Ca4LaTe5 (I4/mmm, no. 139); r2SCAN+rVV10, at 300 K with vibrations; volume at 300 K with vibrations by r2SCAN 32.76 Å³ per atom
Fe2Ga3 (P-3m1, no. 164); revTPSS; formation energy -0.17 eV/atom
LiPdGa2 (Fm-3m, no. 225); DFT-r2SCAN; formation energy -0.52 eV/atom
ordered Hf0.875Ti0.125O2 (P-1, no. 2); the study of doping limits (r2SCAN, against HSE06's band edges); n-type doping limit below the conduction-band bottom -0.17 eV; p-type doping limit above the valence-band top 0.96 eV
ZrGa3 (Pm-3m, no. 221); r2SCAN+rVV10; formation energy -0.50 eV/atom
rhombohedral aluminum carbide (R-3m, no. 166); DFT-HSE06; theoretical least direct gap 2.89 eV
lutetium pyrogermanate (Lu2Ge2O7) (C2/m, no. 12), Fe(i); DFT-r2SCAN (remark: with the framework broken); binding energy of one added Fe atom -3.17 eV
Zr2RhAu3 (P4mm, no. 99), (001) surface plane; DFT-r2SCAN; surface energy 1.66 J/m2
Y2Si (Cmcm, no. 63), (021) surface plane; DFT-PBEsol; surface energy 1.10 J/m2
BiInS3 (P2_1/m, no. 11); HSE06 with spin-orbit coupling; share of Rashba's pattern in the conduction edge's spins in HSE06 0.00 %; valley splitting of the valence edge in HSE06 0.000 meV; excess of the least direct gap over the band gap with spin-orbit coupling in HSE06 0.13 eV
HfTaAl6 (P4/mmm, no. 123); DFT-r2SCAN; formation energy -0.40 eV/atom
Nb5B6 (Cmmm, no. 65); DFT-r2SCAN; density 7.40 g/cm³; energy above competing phases 0 meV/atom; cohesive energy 7.14 eV/atom; states at Fermi level 0.27 per eV per atom